Crystal  Space group  Case  Method  Remark  Result
ordered FeSbSe0.5S0.5  P-1  -  MS-PBEl  doubtful  electron effective mass 1.93 m_0
InTi2  Cmcm  -  HSEsol  -  density of states within about 0.2 eV of the Fermi energy 0.523 states/eV per atom
Zn2Ga  I4/mmm  In substituting for Ga, 1 in 9  PBEsol  -  ΔE_sub 0.32 eV
Zn2AuY4Mg  R-3m  neutral missing Mg atom, supercell of 32 atoms  r2SCAN+SOC  -  density of states within about 0.4 eV of the Fermi energy 0.738 states/eV per atom
ZnAs2  I4_122  neutral interstitial As, supercell of 24 atoms  PBEsol  -  calculated HOMO-LUMO energy gap ΔEHL 0.000 eV
Zn3BPO7  Cm  Fe substituting for Zn (site 1 of 3), 1 in 12  r2SCAN+rVV10  -  total magnetic moment per cell 4 Bohr magnetons; largest single-site spin moment (m_max) 3.494 Bohr magnetons
RbNa2Bi  Pmmn  (010) surface, 10.8 Å film  PBEsol  -  electron affinity (EA) 2.62 eV
VNbN2  P-6m2  Sn substituting for Nb (site 2 of 2), site fraction 1/12  HSE06  -  density of states within about 0.4 eV of the Fermi energy 0.214 states/eV per atom
WTiSiC3  P3m1  (11-20) surface, 9.5 Å film  sX-LDA  -  calculated band gap Eg 0.00 eV
La4AsPSe2  C2  -  PET-OMAD-S (machine-learned potential)  -  GH 20.91 GPa; aggregate Young's modulus Y (VRH) 57.00 GPa; highest zone-center phonon frequency of the computed cell 221.9 1/cm; enthalpy of mixing ΔH_mix from the C2/c end members La2AsSe and La2PSe 0.981 meV/atom; νH 0.363; vL (polycrystal) 3.983 km s⁻¹
GaAuCa2 (1 1 0)  P4/mmm  5.0 Å thick  LDA  doubtful  density of states within about 0.2 eV of the Fermi energy 0.443 states/eV per atom
Pt2IrY3Mg3  P31m  neutral interstitial Ir, vs. pure elements, 27 atoms/cell  PBEsol  -  formation energy 1.79 eV
AlRu2Mo (1 1 0)  P4/mmm  6.3 Å thick  r²SCAN  -  mean nearest-neighbour (NN) spacing 2.557 Å; slab thickness between the outermost nuclei 4.599 Å; smallest interatomic separation 2.538 Å
GaNi2Ca2C  Immm  -  HSE06  doubtful: it includes the strain energy of another functional's geometry  formation energy per atom -0.28 eV/atom
AuAgSb  F-43m  neutral Sb vacancy, 24-atom cell  HSE06  -  density of states within about 0.4 eV of the Fermi energy 0.324 states/eV per atom
Ni4Pd  I4/m  -  PBEsol  -  B0 221 GPa
ordered Zn0.2Cd0.8S0.8Se0.2  P1  -  r²SCAN  -  calculated band gap Eg 1.55 eV
In3Ga3Al2N8  C222  Hg substituting for Al, 1 in 4  HSE06  -  calculated widest DOS gap near the Fermi level EF 1.484 eV; calculated HOMO-LUMO energy gap ΔEHL 0.000 eV
AlAu2Sr2  C2/m  neutral missing Sr atom (8-fold site), vs. pure elements, 30 atoms/cell  vdW-DF-cx  doubtful: it includes the strain energy of another functional's geometry  formation energy 2.70 eV
ZnSr3N  R-3m  Ni substituting for Zn, site fraction 1/7  PET-OMat-S (machine-learned potential)  -  ΔE_sub 1.06 eV
Sc3S2 (11-20)  R-3m  7.1 Å thick  optB86b-vdW  -  E_vac − EF 3.31 eV
Nb5Ta5C2N3  P3m1  -  rev-vdW-DF2  doubtful: it includes the strain energy of another functional's geometry  formation energy per atom -0.81 eV/atom
Co7Fe2Sc3  R-3m  Cu substituting for Fe, site fraction 1/6  PBEsol  -  density of states within about 0.4 eV of the Fermi energy 1.179 states/eV per atom; spin polarisation of the electronic states near the Fermi level -40.80 %; total magnetic moment per cell 32.35 Bohr magnetons; largest single-site spin moment (m_max) 2.296 Bohr magnetons
hcp Hf  P6_3/mmc  -  PBEsol  -  density of states within about 0.2 eV of the Fermi energy 0.821 states/eV per atom
GaCs3F6 (11-20)  R-3  13.4 Å thick  HSE06  -  mean nearest-neighbour (NN) spacing 2.212 Å; slab thickness between the outermost nuclei 12.21 Å; smallest interatomic separation 1.861 Å
ZnIr6Ti5  C2/m  neutral Zn-on-Ir antisite (next to 4 Ir, 6 Ti and 2 Zn), supercell of 24 atoms  r²SCAN  -  average outward movement of the atoms coordinating the defect site 0.014 Å; largest atomic shift in the host crystal 0.096 Å
AlPdSrBa  R3m  -  PBEsol  -  cell volume per atom 34.9 Å^3/atom
Mo3V2 (10-11)  R-3m  7.2 Å thick  PBEsol  -  density of states within about 0.2 eV of the Fermi energy 1.147 states/eV per atom
La3PtCu  C2/m  (010) surface, 8.1 Å film  r²SCAN  -  E_vac − EF 2.88 eV
beta-WB  -  vanadium substituting for W, site fraction 1/14  r²SCAN  -  ΔE_sub -1.44 eV
Sc4CSn2  I4/mmm  (001) surface, 14.8 Å film  r2SCAN+D3(BJ)-ATM  -  ionization potential 3.70 eV
YCaS2 (11-20)  P6_3/mmc  9.7 Å thick  SG4  -  density of states within about 0.2 eV of the Fermi energy 0.576 states/eV per atom